1. near-interface Ga dangling bond backed by three N, SiO2 on the polar faces of GaN, distance from interface 1 0.7 Å, within GaN, (0001) Ga-face in contact with SiO2: HSE (remark: one site in one model; one charge is only metastable; this method failed its lab check on Si and SiC) transition level above valence band of GaN (0/-1) 3.76 eV, transition level below conduction band of GaN (0/-1) -0.55 eV, transition level above valence band of amorphous SiO2 (0/-1) 4.80 eV, transition level below conduction band of amorphous SiO2 (0/-1) 2.67 eV
2. Ga vacancy near the interface of Al2O3 on GaN(0001), 6.1 Å into GaN from interface 1, Ga-polarity (0001) face of GaN touching Al2O3, 4 bonds to N: r²SCAN (remark: one site in one model; the defect moves or rebonds away from this site; the same calculation in HSE06 missed its lab check) transition level above valence band of GaN (+3/0) 0.13 eV
3. H_i at the Si3N4/GaN interface for both polarities of GaN, in amorphous Si3N4, 2.5 Å from interface 2 with N-face GaN(000-1), bonded to 1 N in charge state +1 and to 1 Si in charge state -1: HISS (remark: one site in one model; one charge is only metastable; the H stays a proton, with its electrons on the stack's own atoms; the same calculation in HSE06 missed its lab check) transition level above valence band of GaN (+1/0) 4.47 eV
4. H interstitial near where pseudomorphic Al0.25Ga0.75N meets the (0001) face of GaN, 2.5 Å into the Al0.25Ga0.75N from interface 1, the Ga face, (0001), of GaN against Al0.25Ga0.75N, bonded to 1 Ga + 1 N at charge +1, bonded to 1 Al + 2 Ga at charge -1: HISS (remark: one site in one model; a metastable level in HSE06; the same calculation in HSE06 missed its lab check) transition level above valence band of GaN (0/-1) 2.34 eV